r2SCAN predicts that an O atom (bonded to 2 Ga and 1 Zn; 2.81 Å from the defect) at interstitial H (charge -1; as H on metal; nearest metals Ga at 1.5 Å, Ga at 2.5 Å, Ga at 2.8 Å, Ga at 3.0 Å and Ga at 3.1 Å) in non-crystalline Ga-Zn oxide of metal composition Ga:Zn = 2:1 (remark: such values missed their lab check; a learned potential made the glass; usually not the lowest form at this charge) has a ¹⁷O quadrupole coupling C_Q (eQV_zz/h) of 4.68 MHz and an electric field gradient asymmetry parameter of 0.46.

HSE06 on r2SCAN geometries gives an O atom (bonded to 4 In; 3.04 Å from the defect) at an O vacancy holding one H (charge +1; as H on metal; the missing O was bonded to 4 In; nearest metals In at 2.1 Å, In at 2.2 Å, In at 2.4 Å, In at 2.8 Å and Zn at 3.7 Å) in non-crystalline In-Zn oxide of metal composition In:Zn = 2:1 (remark: such values missed their lab check; a learned potential made the glass; the structure isn't a minimum in HSE06) a ¹⁷O quadrupole coupling C_Q (eQV_zz/h) of 2.61 MHz.